{"compound": "monoclinic HfO2(001) (aminated, bridging NH2: 3.8 nm⁻², bridging OH: 3.8 nm⁻²)", "system": "MoF6 adsorbed, 1.06 nm² cell", "method": "transition-state theory on HSE06-D3(BJ)//r2SCAN+rVV10", "remark": "not checked against measurements; includes a surface proton's move; the slab has a lower form", "Arrhenius E_des for intact molecular desorption at 250 °C [eV]": 1.22, "lg(k_des/s⁻¹), molecular desorption, T = 150 °C": 3.2, "lg(k_des/s⁻¹), molecular desorption, T = 250 °C": 6.0, "lg(k_des/s⁻¹), molecular desorption, T = 350 °C": 7.9, "lg(k_des/s⁻¹), molecular desorption, T = 450 °C": 9.2}
{"compound": "bare TiN(100)", "system": "tricarbonyl(trimethylenemethane)ruthenium adsorbed on a full inhibitor layer of diethyl sulfide (bound by Et2S → C2H5S* + C2H5*; 2.2 per nm²), 1.78 nm² cell", "method": "transition-state theory on r2SCAN+rVV10", "remark": "not checked against measurements; with estimated vibrations", "Arrhenius E_des for intact molecular desorption at 250 °C [eV]": 0.93, "base-10 logarithm of the Arrhenius A factor for non-dissociative desorption in s⁻¹ at 250 °C": 19.3, "lg(k_des/s⁻¹), molecular desorption, T = 150 °C": 8.3, "lg(k_des/s⁻¹), molecular desorption, T = 250 °C": 10.4, "lg(k_des/s⁻¹), molecular desorption, T = 350 °C": 11.8}